DFT results

When AlCu4P2 in Cm is calculated with r2SCAN+rVV10, the ρ_calc is 5.55 g/cm3, the atomization energy per atom is 3.99 eV atom⁻¹ and the density of states at the Fermi energy is 0.213 per eV per atom. When L21 GaTaNi2 is calculated with r2SCAN, the shear modulus G is 51 GPa and the Young's modulus is 142 GPa.